Simulation summary

- amorphous SiO₂ with 1.4 free OH groups per square nanometre, ligand transfer O* + PCl3 → O-PCl2* + Cl*, which hands Cl to a top Si atom (originally bonded to 4 O), surface unit cell of 1.45 nm²: r2SCAN+rVV10 (remark: not checked against measurements; one patch of a glass that a learned potential made; the site is in a strained three-membered ring; the surface is metastable, as it has a lower form) adsorption energy before reaction (negative if bound) -0.49 eV, reaction energy (from the separated reactants to the product) -1.61 eV, reaction energy (from the separated reactants to the product, at the best site found) -1.74 eV
- sulfur on the nitrogen site in freestanding monolayer h-BN: HSE (remark: such sites, shapes and spins missed their lab check) net spin moment (charge +1) 0.0 μB, distance from the S atom to its nearest neighbour, B (charge +1) 1.86 Å, Bader charge of the S atom (charge +1) -1.27 e, net spin moment (charge 0) 1 μB, distance from the S atom to its nearest neighbour, B (charge 0) 1.90 Å, Bader charge of the S atom (charge 0) -1.40 e